First-principles data

| Crystal | Symmetry | Case | Functional | Remark | Result |
|---|---|---|---|---|---|
| TiSi | Pnma | freestanding 0.5-nm-thick (001)-oriented thin film, 8-atomic-layer slab, Si/Ti termination on both sides, each cut 1.13 Å above the adjacent Si/Ti layer | PBEsol on rescaled r²SCAN geometries | this method missed its lab check on elements' work functions | work function Φ 4.12 eV |
| β-Si₃N₄(0001) surface with 6.0 OH and 6.0 NH groups per nm² | - | Cl atom (bonded to Hf; accepting an H bond from N, accepting an H bond from O; one of 4 alike) of intact adsorbed HfCl4, adsorbed at a surface density of 0.67 × 10¹⁴ per cm² | r²SCAN+rVV10 | the surface is metastable, as it has a lower form; a bond of the surface opens | bond length d(Cl-Hf) 2.45 angstrom; length of the hydrogen bond accepted from nitrogen, measured between H and the acceptor 2.60 angstrom; length of the hydrogen bond accepted from oxygen, measured between H and the acceptor 2.35 angstrom; z − z(top heavy atom of the adsorbate-free surface) 1.9 angstrom |
| aqueous cleavage of the Si-O bond of SiF3-OAs(OH)2 (a cluster model of arsenic-doped oxide) by water | - | associative mechanism, in pure water, 3 extra water molecules treated explicitly | ωB97M-V/C-PCM//B3LYP-D4 | this method missed its lab check | free energy of the pre-reaction complex with respect to the isolated reactants at 25 °C 14.4 kJ mol⁻¹; ΔG of TS1 for Si-O bond formation at 25 °C with respect to the separate reactants 22.1 kJ mol⁻¹; relative free energy ΔG of the adduct IM1 at 25 °C (separated reactants taken as zero) 7.7 kJ mol⁻¹; Gibbs free energy of the second intermediate (adduct) relative to the separated reactants at 25 °C 12.7 kJ mol⁻¹; ΔG(separated reactants → adduct IM3) at 25 °C 28.8 kJ mol⁻¹; ΔG(isolated reactants → Si–O cleavage TS4) at 25 °C 27.2 kJ mol⁻¹ |
| InGaZnO₄ (amorphous) | - | O atom (bonded to 3 In and 1 Zn; 2.59 Å from the defect) at an O vacancy holding one H (charge -1; as H on metal; the missing O was bonded to 2 In and 2 Zn; nearest metals Zn at 1.6 Å, Zn at 2.2 Å, In at 2.3 Å, In at 2.6 Å and Zn at 3.1 Å) | r2SCAN | not checked against measurements; a learned potential made the glass; it may ionize in a larger cell; metals trap two of the electrons, and in HSE06 such forms are almost never as stable as charge +1; includes a lasting rearrangement of the glass; without the cell's charged background, about 0.2 eV higher per unit of positive charge; with the core hole its sign may differ | initial-state ΔBE(O 1s) vs. the O mean in the defect-free film 0.10 eV; O 1s BE shift (initial state only, same atom, defective minus pristine) -0.17 eV |
| pristine W(110) | - | reaction Ru(EtCp)2 → Ru(EtCp)* + EtCp* (Ru(EtCp)2 = bis(ethylcyclopentadienyl)ruthenium) at a full inhibitor layer of acetic acid (bound by AcOH → C2H3O2* + ½ H2; 7.4 per nm²), 1.48 nm² periodic slab model | optB88-vdW//r²SCAN+rVV10 | not checked against measurements; a surface atom is drawn up, over an unknown barrier; from a constrained structure, not a true saddle; its electronic state is in doubt; the inhibitors move aside, over an unknown barrier | transition-state level, with the zero of energy at the separated reactants 9.32 eV; transition-state energy relative to the adsorbed state 10.05 eV; inhibitor-induced shift in transition-state energy (inhibited minus uninhibited surface, each at its best site) 12.08 eV |
| the gas-phase dissociative electron attachment e⁻ + GeF4(NHMe2) → GeF4⁻ + HNMe2 | - | - | PBE0-D3(BJ)//ωB97X-D3(BJ) | not checked against measurements | thermochemical onset at 0 K -0.54 eV |
| Hf₀.₅Zr₀.₅O₂ with the monoclinic P21/c structure and dual cation substitution by Ga (6.25%) and Ta (6.25%) | - | zero external stress, random alloy modelled by one Hf₁₄Zr₁₄Ga₂Ta₂O₆₄ SQS | LDA | - | average low-frequency dielectric constant at constant strain 19.2; lowest principal static dielectric constant at constant strain 15.8; intermediate principal static dielectric constant at constant strain 20.0; highest principal static relative permittivity at constant strain 21.7 |
| zinc-blende SiGe | - | carbon-vacancy pair (C_Si–v_Si), alloy with ordered site occupancy, spin-only moment 0 μ_B at charge state 0, 1 μ_B at charge state -1 | r2SCAN | the same atoms are lower as another defect; the spin is unsure; the carrier changes its orbital on the way; such barriers missed their lab check, and real ones can be far lower | electron capture barrier from Marcus theory (initial charge state 0) 0.42 eV |
| acidic hydrolysis of [B(OH)₃-F]⁻ at the B-F bond by H₃O⁺(aq) | - | dissociative route in 1 M etchant with 3 extra explicit solvent waters | r²SCAN-D4/SMD//B3LYP-D4 | this method missed its lab check; the change with temperature is unreliable | log10 of the Eyring rate constant per bond (s⁻¹) at 80 °C and 1 M etchant 7.2; log10 of the Eyring rate constant per bond (s⁻¹) at 160 °C and 1 M etchant 7.7 |
| vacuum-separated Hf₀.₅Zr₀.₅O₂ (100) slab containing 6 cation layers and constructed from the monoclinic structure (space group P21/c) | - | alternating planes of hafnium and zirconium, uptake of 1 H₂O per 27 Å² cell on each face | HSE06 on r²SCAN+rVV10 geometries | not checked against measurements; sensitive to the arrangement of H; the k-mesh can miss a band edge | E_vac − E_VBM averaged over both surfaces 7.71 eV; electron affinity averaged over both surfaces 2.23 eV; computed E_gap (counting any surface states) 5.49 eV |
| gaseous OsH3 | - | name: osmium trihydride | CCSD(T)//ωB97X-D3(BJ) | not checked against measurements; a ground state's spin is unsure | EA_ad 1.18 eV; vertical electron detachment energy of the anion 2.01 eV |
| the aqueous cleavage of the Si-H bond of SiH(SiH3)2-H (a cluster model of silicon) by NH2O⁻ | - | 3 further explicit waters, etchant at 1 mol/L, associative path | ωB97M-V/SMD//B3LYP-D4 | this method missed its lab check | activation free energy at 25 °C (largest rise from the reactants or any earlier minimum) 71.0 kJ mol⁻¹; log10 of the Eyring rate constant per bond (s⁻¹) at 25 °C and 1 M etchant 0.4; Eyring log(k_2/M⁻¹ s⁻¹) per bond at 25 °C and infinite dilution 0.4 |
| the aqueous cleavage of the Si-N bond of Si(NH2)3-NHCH3 (a cluster model of SiCN) by water (helped by H3PO4) | - | 3 further explicit waters, etchant at 1 mol/L, a second alternative to the lowest path found, associative path | r²SCAN-D4/SMD//B3LYP-D4 | this method missed its lab check; ωB97M-V's Si-N barriers are far below those from measured etch rates | activation free energy at 25 °C (largest rise from the reactants or any earlier minimum) 48.7 kJ mol⁻¹ |
| rock-salt TiN | Fm-3m | Ta on Ti's site | PBEsol | not checked against measurements | isotropic elastic dipole (positive for lattice expansion) 5.2 eV |
| Co–Br bond scission on electron attachment to gas-phase CoBr giving Co⁻ and neutral Br | - | - | ωB97M-V//ωB97X-D3(BJ) | not checked against measurements; the double hybrid and the other functionals disagree | thermochemical onset at 0 K 2.57 eV |
| gas-phase reaction HfF4(OMe2) → HfF4 + Me2O | - | - | PBE0-D3(BJ) | not checked against measurements | BDE at 298 K 77.5 kJ mol⁻¹; reaction entropy ΔS_r (298 K, 1 bar) 141 J/(mol K) |
| Ca:HfO₂ in the antipolar Pbca phase, 9.38 cation% Ca, with compensating V_O on 4.69% of O sites | - | zero external stress, random alloy modelled by one Hf₂₉Ca₃O₆₁ SQS | r2SCAN | not checked against measurements; the polar phase is strongly distorted; a more distorted form of the stress-free polar phase is lower | energy referenced to the polar Pca21 structure -14.6 meV per formula unit |
| w-Al₀.₆₇Sc₀.₃₃N:La with La at 8.33% of cation sites | - | film orientation (0001), -2% biaxial strain, Al₂₈Sc₁₆La₄N₄₈ simulation cell, one quasi-random structure | r²SCAN+rVV10 | - | volume/cation 24.01 Å3; lattice parameter ratio c/a 1.597; internal parameter u averaged over the cell 0.3868; mean of the two in-plane normal stresses (positive in tension) -5.5 GPa |
| amorphous In-Ga-Zn-O (In:Ga:Zn = 2:1:2) | - | O atom (bonded to 3 In; 2.96 Å from the defect) at an O vacancy holding two H (charge 0; as two H on metals; the missing O was bonded to 2 In, 1 Ga and 1 Zn; nearest metals Zn at 1.9 Å, In at 2.2 Å, Ga at 2.3 Å, In at 2.6 Å and Zn at 3.1 Å) | r2SCAN | such values missed their lab check; a learned potential made the glass; includes a lasting rearrangement of the glass | ¹⁷O quadrupole coupling constant (C_Q) 5.69 MHz; electric field gradient asymmetry parameter 0.13 |
| aqueous half-reaction [MoF5(OH)]⁻ + e⁻ ⇌ [MoF5(OH)]²⁻ | - | - | r²SCAN-D4/SMD//B3LYP-D4 with no outer waters and a literature proton hydration energy | the same calculation in ωB97M-V/SMD missed its lab check; the method's mean absolute error on like measurements is 0.26 V | standard electrode potential relative to the standard hydrogen electrode (SHE) -0.26 V |
| atomic Al overlayer on NiAl(110) with both Al and Ni exposed | - | periodic surface cell of 0.94 square nanometres | rev-vdW-DF2 | at best metastable in rev-vdW-DF2 | work function at a coverage of 14.9 per nm² 4.08 eV |
| Mo(110), with half a layer of O in threefold hollows (2×1) | - | N atom (in N2; bonded to N, and to Mo of the surface) of reacted N2O (split into N2 (on Mo) and O (on Mo)), coverage 0.89 per nm² | PBEsol ΔSCF on r²SCAN+rVV10 geometries | not checked against measurements; other products may be lower | shift in the nitrogen 1s binding energy with respect to nitrogen bonded to nitrogen in gaseous N₂O, once the adsorbate-free surface's work function is added -3.08 eV |
| amorphous In-Ga-Zn-O (In:Ga:Zn = 1:3:2) | - | O atom (bonded to 2 In and 1 Ga; 2.83 Å from the defect) at interstitial H (charge -1; as a hydroxyl; nearest metals Zn at 2.4 Å, Zn at 2.5 Å, Zn at 2.8 Å, In at 2.9 Å and Ga at 2.9 Å) | LAK on r²SCAN geometries | such values missed their lab check; a learned potential made the glass; metals trap two of the electrons, and in HSE06 such forms are almost never as stable as charge +1 | ¹⁷O quadrupole coupling constant (C_Q) 4.05 MHz |
| shorted thin-film capacitor of wurtzite-structured AlN(0001) with Si-terminated CoSi₂(001) as top and bottom electrodes | - | 8 cation planes thick, fluorite-type CoSi2 strained to fit the film, abrupt single-domain model, at the interface that the polarization points toward | r²SCAN+rVV10 | not checked against measurements; an electrode reconstructed | distance between the film's outermost cation plane and the first electrode plane 2.48 angstrom; rumpling of the electrode's first atomic plane 0.10 angstrom; electrode Bader charge (half nearest the interface) -5.68 e/nm²; average Bader charge per N atom in the film's outermost N layer -2.40 e; maximum N–cation rumpling at the film's termination (positive for N outward) -0.58 angstrom |
| hydrogen interstitial at the coincident-site interface joining RuAl(110) to the Ti-terminated TiN(111) face | - | A = 1.64 nm² per solute, coincidence lattice of 13:21 surface meshes, azimuthal rotation 11.3°, TiN strained by 1.7% and -1.2% | r2SCAN | not checked against measurements; an idealized interface, with no sites tried inside the TiN; the conductor would break within itself first | surface segregation energy of an interstitial solute from bulk RuAl onto the TiN fracture surface (< 0 when bound) -1.68 eV |
| bare Ir(111) surface | - | C atom (bonded to 2 H, C and Al) of intact adsorbed AlEt3, adsorbed at a surface density of 0.98 × 10¹⁴ per cm² | PBEsol ΔSCF on r²SCAN+rVV10 geometries | its lab check passed, but had no case like this; partly dissociated, with a bond stretched by over 18% | C 1s core-level binding energy (CLBE, Fermi-level reference, aligned to one measured peak) 283.44 eV |
| polar Pca2₁ ZrO₂ with cation-site fractions of 3.12% In and 3.12% Ta | - | fully relaxed (zero stress), one Zr₃₀InTaO₆₄ SQS realization, single ferroelectric domain, Voigt axes 1 ∥ long lattice vector and 3 ∥ P counted from fluorite | r2SCAN | not checked against measurements | elastic tensor component C11 341 GPa; elastic tensor component C22 383 GPa; elastic tensor component C33 376 GPa; elastic tensor component C23 125 GPa; elastic tensor component C13 98 GPa; elastic tensor component C12 131 GPa |
| the aqueous cleavage of the Ge-O bond of Ge(OH)3-OSiH3 (a cluster model of SiGe's oxide) by HO2⁻ (keeping its O-O bond) | - | 3 further explicit waters, etchant at 1 mol/L, associative path | ωB97M-V/SMD//B3LYP-D4 | this method missed its lab check | ΔE_elec of the reactant complex vs. separated reactants -79.8 kJ mol⁻¹; TS1 electronic energy relative to the free reactants (Ge-O bond forms) -57.7 kJ mol⁻¹; ΔE_el(separated reactants → intermediate adduct) -99.6 kJ mol⁻¹; E_el(TS2, Ge–O cleavage) − E_el(separated reactants) -52.5 kJ mol⁻¹; relative electronic energy of the product complex (separated reactants set to zero) -69.0 kJ mol⁻¹ |
| breakdown of Si(CH₃)(OH) already adsorbed on ruthenium (0001) into CH₃* and SiOH* | - | - | RPBE//rev-vdW-DF2 | - | reaction barrier measured from the adsorbed reactant 0.49 eV |
| amorphous phase of Al₂SiO₅ | - | reaction Si-O + NH3 → Si-NH2 + H-O of one molecule with one Si-O bond, one bond selected for low product energy, r = 1.6 Å, CN(attacked Si) = 4 O, CN(leaving O) = 1 Si + 1 Al, angle at the leaving atom 156° | r²SCAN+rVV10 | barely checked against measurements; a learned potential made the glass; other bonds change too; probably about 0.2 eV too low, to judge by coupled cluster on molecules; the search is unsure in glasses with a metal; the highest of 3 saddles; includes the molecule's move from another atom, where it may react more easily; a higher saddle may lie on the way | reaction barrier measured from the molecule's most stable state beside the bond 2.30 eV |
| the reaction Al(N(CH3)2)2F* → Al(N(CH3)2)2* + F* on Al/Ir-terminated IrAl(110) | - | - | optB88-vdW//rev-vdW-DF2 | this method puts whole depositions too far uphill | energy change of the surface reaction, each species adsorbed on its own 0.86 eV |
| polar orthorhombic (Pca21) Hf0.5Zr0.5O2 with Ce on 6.25% of the cation sites | - | (111) film at +1% biaxial strain, one quasi-random Hf15Zr15Ce2O64 cell | r²SCAN+rVV10 | - | average dynamical charge of Ce, Born (transverse) 5.48 e; average dynamical charge of Hf, Born (transverse) 5.28 e; average dynamical charge of Zr, Born (transverse) 5.36 e; average dynamical charge of O, Born (transverse) -2.66 e |